Calculated properties

Formula  Symmetry  Method  DOS(EF) [per eV per atom]
SrMg9Zn3  C2/m  r²SCAN  0.36
Sr3AlO  Pm-3m  r2SCAN+rVV10  0.39
FeIr5  P4/mmm  r²SCAN  0.79
Y2Ni3IrAs4  P-4m2  r²SCAN  0.42
Ag6CuS4  C2  r²SCAN  0.39
YHf2NiCu2Al3  Amm2  r²SCAN  0.58
CaIn2N2  R-3m  r²SCAN  0.004
Ba2Au6InGa  C2/m  r²SCAN  0.34
Fe2Ni9Al  P4/mmm  r²SCAN  0.49
BaIn6  Cmcm  r²SCAN  0.23
TaPd4Cu5  P-1  r²SCAN  0.41
ScHf2Te4  C2/m  r2SCAN+rVV10  0.43
LaAg3In2  Cmmm  r²SCAN  0.40
Ca6Al7  R-3m  r²SCAN  0.54
Ca5Ga2N4  Cmce  r²SCAN  0.22
Ti6SnSb  Amm2  r²SCAN  0.55
AuGeSiP3  Cm  r²SCAN  0.10
Ti2Pt2In  P42/mnm  r²SCAN  0.61
HfZr6Ti2  P6/mmm  r²SCAN  0.89
CaLa2Sc  P4/mmm  r²SCAN  1.18
Ba3Co4Ge4  I-43m  r²SCAN  0.45
TbZrSb  I4/mmm  r2SCAN+rVV10  0.94
Ca2ScAg2  P4/mbm  r²SCAN  0.60
Pr2Sc3Si4  Pnma  r²SCAN  0.79